DFT results

## CaPbZrHfO6 (space group R3m)
GGA-PBE results
remark: doubtful: the cell and its end members may not have kept one structure
alloy formation enthalpy from the R3m parent compounds Pb2ZrHfO6 and Ca2ZrHfO6: 2.535 meV/atom